Calculations on Cl1 O2 Sb1 Zn1 (P21/m) with AMSET without the carriers' screening of phonons (r2SCAN's bands fitted to HSE06's, with spin-orbit coupling) yield a relative contribution of polar optical phonons to hole scattering in the pure crystal at 600 K of 99 %, an AMSET p-type PF_best/PF_worst at 600 K and the optimal doping for the best axis of 4.1, a maximum p-type power factor along the best axis at 600 K from AMSET of 2.5 μW/(cm K²), a p-type conductivity at p = 10¹⁹ cm⁻³ and 600 K (AMSET) of 4 S/cm and a μ_p from AMSET at 600 K and 10¹⁹ holes/cm³ of 2 cm²/Vs.
With AMSET without the carriers' screening of phonons (r2SCAN's bands fitted to HSE06's, with spin-orbit coupling), we obtain for Bi2 O9 Si3 (P63/m) a relative contribution of polar optical phonons to hole scattering in the pure crystal at 600 K of 98 %, an AMSET p-type PF_best/PF_worst at 600 K and the optimal doping for the best axis of 4.4, a maximum p-type power factor along the best axis at 600 K from AMSET of 3.9 μW/(cm K²), a p-type conductivity at p = 10¹⁹ cm⁻³ and 600 K (AMSET) of 2 S/cm and a μ_p from AMSET at 600 K and 10¹⁹ holes/cm³ of 1 cm²/Vs.
Calculations on corundum-type In2O3 with AMSET without the carriers' screening of phonons (r2SCAN's bands fitted to HSE06's, with spin-orbit coupling) yield a relative contribution of polar optical phonons to hole scattering in the pure crystal at 600 K of 97 %, an AMSET p-type PF_best/PF_worst at 600 K and the optimal doping for the best axis of 1.6, a maximum p-type power factor along the best axis at 600 K from AMSET of 10.8 μW/(cm K²), a p-type conductivity at p = 10¹⁹ cm⁻³ and 600 K (AMSET) of 1 S/cm and a μ_p from AMSET at 600 K and 10¹⁹ holes/cm³ of 1 cm²/Vs.
With AMSET without the carriers' screening of phonons (r2SCAN's bands fitted to HSE06's, with spin-orbit coupling), we obtain for Hg1 Mg2 Se4 Zn1 (I-42m) a relative contribution of polar optical phonons to hole scattering in the pure crystal at 600 K of 96 %, an AMSET p-type PF_best/PF_worst at 600 K and the optimal doping for the best axis of 1.3, a maximum p-type power factor along the best axis at 600 K from AMSET of 8.0 μW/(cm K²), a p-type conductivity at p = 10¹⁹ cm⁻³ and 600 K (AMSET) of 9 S/cm and a μ_p from AMSET at 600 K and 10¹⁹ holes/cm³ of 6 cm²/Vs.
With AMSET without the carriers' screening of phonons (r2SCAN's bands fitted to HSE06's, with spin-orbit coupling), we obtain for Rb2 Te3 (Pnma) a relative contribution of polar optical phonons to hole scattering in the pure crystal at 600 K of 95 %, an AMSET p-type PF_best/PF_worst at 600 K and the optimal doping for the best axis of 9.1, a maximum p-type power factor along the best axis at 600 K from AMSET of 4.3 μW/(cm K²), a p-type conductivity at p = 10¹⁹ cm⁻³ and 600 K (AMSET) of 3 S/cm and a μ_p from AMSET at 600 K and 10¹⁹ holes/cm³ of 2 cm²/Vs.
With AMSET without the carriers' screening of phonons (r2SCAN's bands fitted to HSE06's, with spin-orbit coupling), we obtain for Nb1 Ni2 Pb2 Sc1 (R3m) a relative contribution of polar optical phonons to hole scattering in the pure crystal at 600 K of 87 %, an AMSET p-type PF_best/PF_worst at 600 K and the optimal doping for the best axis of 2.4, a maximum p-type power factor along the best axis at 600 K from AMSET of 65.2 μW/(cm K²), a p-type conductivity at p = 10¹⁹ cm⁻³ and 600 K (AMSET) of 58 S/cm and a μ_p from AMSET at 600 K and 10¹⁹ holes/cm³ of 33 cm²/Vs.
With AMSET without the carriers' screening of phonons (r2SCAN's bands fitted to HSE06's, with spin-orbit coupling), we obtain for CuCdAuSiTe4 (I-4) a relative contribution of polar optical phonons to hole scattering in the pure crystal at 600 K of 92 %, an AMSET p-type PF_best/PF_worst at 600 K and the optimal doping for the best axis of 1.0, a maximum p-type power factor along the best axis at 600 K from AMSET of 22.1 μW/(cm K²), a p-type conductivity at p = 10¹⁹ cm⁻³ and 600 K (AMSET) of 96 S/cm and a μ_p from AMSET at 600 K and 10¹⁹ holes/cm³ of 60 cm²/Vs.
With AMSET without the carriers' screening of phonons (r2SCAN's bands fitted to HSE06's, with spin-orbit coupling), we obtain for zinc-blende BePo a relative contribution of polar optical phonons to hole scattering in the pure crystal at 600 K of 78 %, an AMSET p-type PF_best/PF_worst at 600 K and the optimal doping for the best axis of 1.0, a maximum p-type power factor along the best axis at 600 K from AMSET of 25.4 μW/(cm K²), a p-type conductivity at p = 10¹⁹ cm⁻³ and 600 K (AMSET) of 197 S/cm and a μ_p from AMSET at 600 K and 10¹⁹ holes/cm³ of 123 cm²/Vs.